Computed values

compound	system	theory	remark	result
reaction Co(tmeda)Cl* → CoCl* + tmeda* on Co/Si-terminated CoSi(100) precovered with 15.4 Si per nm²	1.56 nm² cell, tmeda: tetramethylethylenediamine	harmonic transition-state theory on RPBE//rev-vdW-DF2	the surface itself rearranges; an adsorbed state may be short-lived; the saddle has no imaginary mode on a rigid slab; the layer is metastable; a lower path, on which other bonds change too, may exist; DFT didn't follow the whole path; the saddle is mainly another motion than the bond's breaking	log10 of the rate constant of the forward reaction in s⁻¹ at 200 °C 8.6; log10 of the rate constant of the forward reaction in s⁻¹ at 300 °C 9.6; log10 of the rate constant of the forward reaction in s⁻¹ at 400 °C 10.4
Si(001)-(2×1):Cl	reaction AsH3(g) + Cl* → AsH2* + HCl(g) (exchange with a surface group; the two bonds swap partners) at a surface Si atom, slab area 2.36 nm² per cell	r²SCAN+rVV10	-	reaction-induced change in the cell's outward surface dipole, with any gaseous byproduct removed, relative to the surface before the step 0.13 e Å
NaCl-type SrO–BaO superlattice with (001) orientation	alternating layers 1 and 1 cation planes thick, unstressed, P4mm structure, pseudocubic setting with a ≤ b	DFT (PBEsol)	not checked against measurements; functionals disagree on whether it's polar	average polar displacement of Sr along a 0.000 Å; average b-axis polar displacement of strontium atoms 0.000 Å; polar displacement parallel to c averaged over strontium sites 0.146 Å
the gas-phase dissociative ionization e⁻ + CF3OCHF2 → CF3OCHF + F⁺ + 2 e⁻	parent molecule: difluoromethyl trifluoromethyl ether	ωB97M-V//ωB97X-D3(BJ)	-	thermochemical onset at 0 K 22.73 eV